Calculated properties

Calculations on ordered Sn₀.₂₅Ge₀.₅Si₀.₂₅O₂ [P2/m] (+1% biaxial strain in the (001) plane) with RPBE yield a theoretical bandgap of 1.71 eV.
Calculations on NbMoCo₆ [P6̄m2] (-2.4% uniaxial strain along [11-20]) with DFT-PBE yield a theoretical bandgap of 0.00 eV.